Simulation summary

compound	symmetry	case	theory	remark	result	measured
(100)-oriented monoclinic Ta5Nb surface	P2/m, #10	11.3 Å thick film	r²SCAN+D3(BJ)-ATM	-	workfunction 3.99 eV	-
(110)-oriented CsCl-type MgRh surface	-	13.1 Å thick film	MACE-MPA-0 (machine-learned potential)	-	surface energy 1.47 J m-2	-
hexagonal SnMoS4	P-6m2, #187	neutral missing Mo atom (VMo), +2.4% biaxial (0001) strain, 24-atom supercell, elemental reference states	MACE-MPA-0 (machine-learned potential)	doubtful: it includes the strain energy of another functional's geometry	ΔE_f 4.38 eV	-
tetragonal ordered In0.5Ga0.5Te	P4/mmm, #123	-	DFT (PBE)	-	average DOS within approximately ±0.4 eV of the Fermi level 0.419 states/eV per atom	-
rhombohedral MoRe	R-3m, #166	-	DFT (PBEsol)	doubtful: it includes the strain energy of another functional's geometry	formation energy from the elements 0.23 eV atom⁻¹	-
YScN2	P4/mmm	(110) surface, 4.7 Å film	r2SCAN meta-GGA	doubtful: it includes the strain energy of another functional's geometry	surface energy 1.03 J m-2	-
Pb6S3SeTe2	C2/m	(100) surface, 19.8 Å film	PET-MAD-S 1.6 (machine-learned potential)	-	surface energy 0.35 J m-2	-
1T-HfSe2	P-3m1	-	PET-MAD-S 1.6+D3(BJ) (machine-learned potential)	-	formation energy from the elements -1.55 eV atom⁻¹	-
(001)-oriented orthorhombic ordered W0.5Mo0.5 surface	Imma, #74	17.8 Å thick film	EAM (force field)	-	surface energy 2.40 J m-2	-
4H-SiC	P63mc	(10-10) surface, 8.0 Å film, hydrogen-capped	DFT (PBE)	-	nucleus-to-nucleus film thickness excluding hydrogen atoms 7.134 Å; smallest separation between two non-hydrogen atoms 1.887 Å	-
(001)-oriented monoclinic ordered Zr0.5Ti0.5O2 surface	P2/c, #13	10.2 Å thick film	SevenNet-0 (machine-learned potential)	-	surface energy 0.93 J m-2	-
(001)-oriented orthorhombic WMoC surface	P21212, #18	12.0 Å thick film	r2SCAN meta-GGA	-	average DOS within approximately ±0.2 eV of the Fermi level 0.538 states/eV per atom	-
(11-20)-oriented rhombohedral CdMnS2 surface	R3m, #160	4.1 Å thick film	HSE06 hybrid DFT	not the ground state	maximum site-projected spin moment 4.468 Bohr magnetons	-
tetragonal ordered CuIn0.5Al0.5Se2	I-4, #82	neutral missing In atom (VIn), 32-atom supercell, elemental reference states	PET-MAD-S 1.6 (machine-learned potential)	-	ΔE_f 2.56 eV	-
hexagonal TaNb2V3N6	P-6, #174	-	DFT (PBE)	-	calculated electronic band gap 0.00 eV	-
hexagonal ordered Hf0.5Ti0.5N	P-6m2, #187	-	SevenNet-0 (machine-learned potential)	-	incompressibility 279 GPa	-
orthorhombic Pb3Sn2Se2Te3	Imm2, #44	-	DFT (PBEsol)	-	lowest q = 0 optical phonon frequency ν_opt (minus sign if imaginary) -60.64 cm⁻¹	-
(100)-oriented tetragonal ordered Al0.5Ga0.5N surface	P-4m2, #115	11.0 Å thick film	PBE0	-	EA 2.70 eV	-
(11-20)-oriented anti-CdCl2-type Cs2O surface	-	14.4 Å thick film	r2SCAN meta-GGA	-	EA 1.02 eV	Cs2O (R-3m): electron affinity = 0.6 eV (approximate)
Ru	-	film, in (10-10) orientation,, thickness ≈ 9 Å, Co substituted for the outermost Ru	DFT-LDA	-	average DOS within approximately ±0.2 eV of the Fermi level 1.377 states/eV per atom; spin polarization near E_F -0.23 %; maximum site-projected spin moment 1.354 Bohr magnetons	-
galena (PbS)	Fm-3m	(110) surface, 18.8 Å film	HSE06 hybrid DFT	-	ionization energy 4.48 eV	PbS (Fm-3m): ionisation energy = 5 eV (photoemission threshold)
HfZrSnSe6	-	neutral Hf-on-Zr antisite in a sheet, 36-atom cell	HSE06@PBE	-	ionization energy 6.19 eV	-
Pt2Si3	P63/mmc	(0001) surface, 18.1 Å film	MACE-MPA-0 (machine-learned potential)	-	surface energy 1.31 J m-2	-
orthorhombic Si2CGe	Pmc21, #26	Ge-site P (PGe), 12.5% P substitution	r²SCAN+SOC	-	average DOS within approximately ±0.4 eV of the Fermi level 0.117 states/eV per atom	-
(11-20)-oriented trigonal Ga3AsSb2 surface	P3m1, #156	8.6 Å thick film	PET-OMAD-S (machine-learned potential)	-	surface energy 0.51 J m-2	-
monoclinic LiAlW2O8	P2, #3	-	DFT (PBE)	-	lattice parameter a 4.588 Å; b 5.655 Å; unit-cell parameter c 4.899 Å	-
FeCo8S8	Fm-3m	-	PET-OMat-S (machine-learned potential)	-	formation energy from the elements -0.44 eV atom⁻¹	-
(100)-oriented monoclinic KAgSb2S4 surface	C2, #5	17.1 Å thick film	DFT (PBEsol)	-	calculated electronic band gap 1.16 eV	-
(010)-oriented orthorhombic Cd2ZnS2Se surface	Imm2, #44	18.2 Å thick film	PBE+D3	-	calculated smallest valence-to-conduction band gap at the same k-point 1.365 eV	-
(100)-oriented tetragonal LaSi2NbO8 surface	I-4m2, #119	10.3 Å thick film	HSE06@PBE	-	EA 3.71 eV	-
rhombohedral ordered GaP0.6As0.4	R3m, #160	-	DFT-LDA	doubtful: it includes the strain energy of another functional's geometry	formation energy from the elements -0.36 eV atom⁻¹	-
RhAsI	P3m1	-	DFT-LDA	-	average DOS within approximately ±0.2 eV of the Fermi level 0.498 states/eV per atom; average Fermi velocity 4.963 10⁵ m/s	-